Calculated properties

Task: estimate the DFT (r2SCAN) result for an O atom (bonded to 1 In, 1 Ga and 1 Zn; 2.80 Å from the defect) at interstitial H (charge -1; as H on metal; nearest metals In at 1.8 Å, Ga at 2.2 Å, Zn at 2.6 Å, Zn at 2.7 Å and Ga at 2.9 Å) in amorphous In-Ga-Zn oxide (In:Ga:Zn = 5:1:6) (remark: such values missed their lab check; a learned potential made the glass; usually not the lowest form at this charge; the sign means little, as η is near 1).
Answer: ¹⁷O quadrupolar coupling constant C_Q -4.88 MHz and EFG asymmetry parameter η 0.91

Task: estimate the HSE06 on r2SCAN geometries result for an O atom (bonded to 4 Ga; 2.56 Å from the defect) at interstitial H (charge +1; as a hydroxyl; nearest metals Ga at 2.3 Å, Ga at 2.5 Å, Ga at 2.5 Å, Ga at 2.7 Å and Ga at 3.2 Å) in non-crystalline In-Ga oxide of metal composition In:Ga = 1:5 (remark: such values missed their lab check; a learned potential made the glass).
Answer: ¹⁷O quadrupolar coupling constant C_Q -3.30 MHz

Task: estimate the DFT (r2SCAN) result for an O atom (bonded to 1 In and 2 Ga; 2.52 Å from the defect) (the lower in coupling of 2 such) at an O vacancy holding one H (charge -1; as H on metal; the missing O was bonded to 1 In and 2 Ga; nearest metals Ga at 1.8 Å, Ga at 2.0 Å, In at 2.5 Å, Zn at 3.3 Å and Ga at 3.4 Å) in amorphous In-Ga-Zn oxide (In:Ga:Zn = 1:4:1) (remark: such values missed their lab check; a learned potential made the glass; it may ionize in a larger cell; metals trap two of the electrons, and in HSE06 such forms are almost never as stable as charge +1).
Answer: ¹⁷O quadrupolar coupling constant C_Q 4.84 MHz and EFG asymmetry parameter η 0.34

Task: estimate the HSE06 on r2SCAN geometries result for an O atom (bonded to 3 In and 1 Zn; 2.96 Å from the defect) at an O vacancy (charge +2; the missing O was bonded to 2 In and 1 Zn; nearest metals Zn at 2.2 Å, In at 2.3 Å, In at 2.9 Å, Ga at 3.0 Å and In at 3.6 Å) in In-Ga-Zn oxide (amorphous, 10:1:1 metal atomic ratio) (remark: such values missed their lab check; a learned potential made the glass).
Answer: ¹⁷O quadrupolar coupling constant C_Q -1.70 MHz

Q: What does LAK on r2SCAN geometries give for an O atom (bonded to 1 In, 2 Ga and 1 Zn; 2.59 Å from the defect) at an O vacancy holding one H (charge -1; as H on metal; the missing O was bonded to 2 Ga and 1 Zn; nearest metals Ga at 1.5 Å, Ga at 1.5 Å, Zn at 2.0 Å, Zn at 3.8 Å and In at 3.8 Å) in a-InGaZnO<sub>4</sub> (remark: such values missed their lab check; a learned potential made the glass; metals trap two of the electrons, and in HSE06 such forms are almost never as stable as charge +1)?
A: The ¹⁷O quadrupolar coupling constant C_Q is 3.65 MHz.

Task: estimate the HSE06 on r2SCAN geometries result for an O atom (bonded to 4 In at 2.08 to 2.25 Å) in non-crystalline In-Zn oxide of metal composition In:Zn = 5:1 (quenched structure 4, no defects) (remark: such values missed their lab check; a learned potential made the glass).
Answer: ¹⁷O quadrupolar coupling constant C_Q 2.39 MHz

Task: estimate the DFT (r2SCAN) result for an O atom (bonded to 1 In and 3 Ga; 2.90 Å from the defect) at interstitial H (charge +1; as a hydroxyl; nearest metals Ga at 2.4 Å, In at 2.6 Å, Ga at 2.6 Å, In at 2.9 Å and In at 2.9 Å) in In-Ga-Zn oxide (amorphous, 3:1:1 metal atomic ratio) (remark: such values missed their lab check; a learned potential made the glass).
Answer: ¹⁷O quadrupolar coupling constant C_Q 2.90 MHz and EFG asymmetry parameter η 0.31

Task: estimate the LAK on r2SCAN geometries result for an O atom (bonded to 4 Zn; 3.68 Å from the defect) at interstitial H (charge -1; as H on metal; nearest metals Zn at 1.7 Å, Zn at 1.8 Å, Zn at 2.2 Å, Zn at 2.7 Å and Zn at 2.7 Å) in amorphous In-Zn oxide (In:Zn = 1:5) (remark: such values missed their lab check; a learned potential made the glass; usually not the lowest form at this charge; the sign means little, as η is near 1).
Answer: ¹⁷O quadrupolar coupling constant C_Q -2.04 MHz